| Compound | Symmetry | Functional | Result |
|---|---|---|---|
| rhombohedral CsGeCl3 | - | LDA | depth of absorption at 30.4 nm by TDDFT 171.7 nm; depth of absorption at 58.4 nm by TDDFT 15.0 nm; reflectance at 30.4 nm by TDDFT 0.30 %; reflectance at 58.4 nm by TDDFT 6.5 %; depth of absorption at 30.4 nm over that at 58.4 nm 11.5 |
| tetragonal EuPaS4 | I4_1/amd | LDA | depth of absorption at 30.4 nm by TDDFT 27.2 nm; depth of absorption at 58.4 nm by TDDFT 17.1 nm; reflectance at 30.4 nm by TDDFT 0.82 %; reflectance at 58.4 nm by TDDFT 4.5 %; depth of absorption at 30.4 nm over that at 58.4 nm 1.6 |
| tetragonal Cs2MoCl6 | I4/mmm | LDA | depth of absorption at 30.4 nm by TDDFT 76.2 nm; depth of absorption at 58.4 nm by TDDFT 9.5 nm; reflectance at 30.4 nm by TDDFT 0.26 %; reflectance at 58.4 nm by TDDFT 13.4 %; depth of absorption at 30.4 nm over that at 58.4 nm 8.0 |
| cubic OsRhIr6 | Fm-3m | r²SCAN | depth of absorption at 30.4 nm by TDDFT 15.1 nm; depth of absorption at 58.4 nm by TDDFT 3.5 nm; reflectance at 30.4 nm by TDDFT 2.74 %; reflectance at 58.4 nm by TDDFT 29.8 % |
| orthorhombic LiMg2AlO4 | Cmmm | LDA | depth of absorption at 30.4 nm by TDDFT 24.9 nm; depth of absorption at 58.4 nm by TDDFT 6.6 nm; reflectance at 30.4 nm by TDDFT 0.57 %; reflectance at 58.4 nm by TDDFT 26.2 % |
| cubic Cr3Pt | Pm-3n | r²SCAN | depth of absorption at 30.4 nm by TDDFT 18.7 nm; depth of absorption at 58.4 nm by TDDFT 6.9 nm; reflectance at 30.4 nm by TDDFT 0.64 %; reflectance at 58.4 nm by TDDFT 16.7 % |
| cubic MnRu | Pm-3m | r²SCAN | depth of absorption at 30.4 nm by TDDFT 19.7 nm; depth of absorption at 58.4 nm by TDDFT 5.7 nm; reflectance at 30.4 nm by TDDFT 0.85 %; reflectance at 58.4 nm by TDDFT 17.5 % |
| rock-salt HfN | Fm-3m | LDA | depth of absorption at 30.4 nm by TDDFT 6.1 nm; depth of absorption at 58.4 nm by TDDFT 6.7 nm; reflectance at 30.4 nm by TDDFT 3.72 %; reflectance at 58.4 nm by TDDFT 21.1 % |
| hexagonal RhB | P6_3/mmc | r²SCAN | depth of absorption at 30.4 nm by TDDFT 12.9 nm; depth of absorption at 58.4 nm by TDDFT 5.7 nm; reflectance at 30.4 nm by TDDFT 1.82 %; reflectance at 58.4 nm by TDDFT 26.7 % |
| Cs2TlAgCl6 | Fm-3m | LDA | depth of absorption at 30.4 nm by TDDFT 42.7 nm; depth of absorption at 58.4 nm by TDDFT 12.8 nm; reflectance at 30.4 nm by TDDFT 0.34 %; reflectance at 58.4 nm by TDDFT 7.9 %; depth of absorption at 30.4 nm over that at 58.4 nm 3.3 |
| MoSi2-type FeAl2 | I4/mmm | LDA | depth of absorption at 30.4 nm by TDDFT 56.4 nm; depth of absorption at 58.4 nm by TDDFT 31.0 nm; reflectance at 30.4 nm by TDDFT 0.29 %; reflectance at 58.4 nm by TDDFT 9.2 % |
| Ti2Rh6B | Fm-3m | LDA | depth of absorption at 30.4 nm by TDDFT 8.3 nm; depth of absorption at 58.4 nm by TDDFT 5.3 nm; reflectance at 30.4 nm by TDDFT 2.39 %; reflectance at 58.4 nm by TDDFT 22.6 % |
| hexagonal LiCl | P6_3/mmc | r²SCAN | depth of absorption at 30.4 nm by TDDFT 344.5 nm; depth of absorption at 58.4 nm by TDDFT 11.0 nm; reflectance at 30.4 nm by TDDFT 0.28 %; reflectance at 58.4 nm by TDDFT 7.9 %; depth of absorption at 30.4 nm over that at 58.4 nm 31.4 |
| Li2S | Pnma | LDA | depth of absorption at 30.4 nm by TDDFT 648.4 nm; depth of absorption at 58.4 nm by TDDFT 31.9 nm; reflectance at 30.4 nm by TDDFT 0.09 %; reflectance at 58.4 nm by TDDFT 4.1 %; depth of absorption at 30.4 nm over that at 58.4 nm 20.3 |
| cubic Ta6IrSi | Pm-3 | LDA | depth of absorption at 30.4 nm by TDDFT 5.8 nm; depth of absorption at 58.4 nm by TDDFT 8.8 nm; reflectance at 30.4 nm by TDDFT 3.96 %; reflectance at 58.4 nm by TDDFT 31.5 % |
| tetragonal W2ReAlSi5 | I4mm | LDA | depth of absorption at 30.4 nm by TDDFT 37.4 nm; depth of absorption at 58.4 nm by TDDFT 13.8 nm; reflectance at 30.4 nm by TDDFT 0.17 %; reflectance at 58.4 nm by TDDFT 42.5 % |
| tetragonal YbHCl | P4/nmm | LDA | depth of absorption at 30.4 nm by TDDFT 21.6 nm; depth of absorption at 58.4 nm by TDDFT 14.1 nm; reflectance at 30.4 nm by TDDFT 0.90 %; reflectance at 58.4 nm by TDDFT 5.4 %; depth of absorption at 30.4 nm over that at 58.4 nm 1.5 |
| tetragonal GeSi4C5 | I-4 | LDA | depth of absorption at 30.4 nm by TDDFT 48.8 nm; depth of absorption at 58.4 nm by TDDFT 12.2 nm; reflectance at 30.4 nm by TDDFT 0.66 %; reflectance at 58.4 nm by TDDFT 32.0 % |
| orthorhombic Re4Tc | Cmcm | LDA | depth of absorption at 30.4 nm by TDDFT 25.2 nm; depth of absorption at 58.4 nm by TDDFT 4.1 nm; reflectance at 30.4 nm by TDDFT 0.23 %; reflectance at 58.4 nm by TDDFT 46.9 % |
| tetragonal CsLiCl2 | P4/nmm | LDA | depth of absorption at 30.4 nm by TDDFT 154.5 nm; depth of absorption at 58.4 nm by TDDFT 11.3 nm; reflectance at 30.4 nm by TDDFT 0.30 %; reflectance at 58.4 nm by TDDFT 9.9 %; depth of absorption at 30.4 nm over that at 58.4 nm 13.7 |
| hexagonal VB2 | - | r²SCAN | depth of absorption at 30.4 nm by TDDFT 26.1 nm; depth of absorption at 58.4 nm by TDDFT 6.9 nm; reflectance at 30.4 nm by TDDFT 0.31 %; reflectance at 58.4 nm by TDDFT 40.0 % |
| tetragonal UW4C4 | P4/m | r²SCAN | depth of absorption at 30.4 nm by TDDFT 16.6 nm; depth of absorption at 58.4 nm by TDDFT 5.9 nm; reflectance at 30.4 nm by TDDFT 0.70 %; reflectance at 58.4 nm by TDDFT 25.7 % |
| alpha-NaAlO2 | - | LDA | depth of absorption at 30.4 nm by TDDFT 19.2 nm; depth of absorption at 58.4 nm by TDDFT 7.5 nm; reflectance at 30.4 nm by TDDFT 0.59 %; reflectance at 58.4 nm by TDDFT 15.9 % |
| K2NaAlH6 | Fm-3m | LDA | depth of absorption at 30.4 nm by TDDFT 52.7 nm; depth of absorption at 58.4 nm by TDDFT 29.1 nm; reflectance at 30.4 nm by TDDFT 0.38 %; reflectance at 58.4 nm by TDDFT 0.90 %; depth of absorption at 30.4 nm over that at 58.4 nm 1.8 |